When C1 Cd1 Sc3 (space group Pm-3m, no. 221) is calculated with r²SCAN, the energy of formation is -0.6 eV per atom.
When CdZn4Se3Te2 (space group R3m) is calculated with PET-MAD-S 1.6 (machine-learned potential), the bulk modulus is 51 GPa.
We ran GGA-PBEsol on S1 Te4 Zn5 (space group R3m, no. 160) and found that its hole mass (harmonic mean over directions) is 0.196 m_e, its shear modulus (Hill average) is 24.86 GPa, its Young's modulus (Hill average) is 64.58 GPa, its elastic constant C11 is 91.05 GPa and its elastic constant C12 is 36.41 GPa.
When Ag1 Ba2 Cu1 N1 (space group P4/mmm, no. 123) is calculated with GGA-PBEsol, the elastic constant C33 is 151.7 GPa, the elastic constant C44 is 19.49 GPa, the Drude plasma energy (mean over directions) is 3.702 eV, the Drude plasma energy (in the basal plane) is 3.334 eV, the Drude plasma energy (along c) is 4.344 eV and the resistivity times mean free path, ρλ (mean over directions) is 17.08 10⁻¹⁶ Ω m².
We ran r²SCAN+D3(BJ) on Hf1 Se4 Ti1 (space group C2/m, no. 12) and found that its volume is 24 Å³ per atom.
When P1 Pt1 Ru1 (space group F-43m, no. 216) is calculated with HSE, the density of states within about 0.2 eV of the Fermi level is 0.261 states/eV per atom and the mean Fermi velocity is 10.91 10⁵ m/s.
When ScZrGa (space group I4mm) (on the lattice of ScZrAl) is calculated with HSE12, the density of states within about 0.2 eV of the Fermi level is 0.465 states/eV per atom and the mean Fermi velocity is 4.859 10⁵ m/s.
When Cd3 Mg1 O8 Sn2 (space group R-3m, no. 166) is calculated with GGA-PBEsol, the bulk modulus is 142 GPa.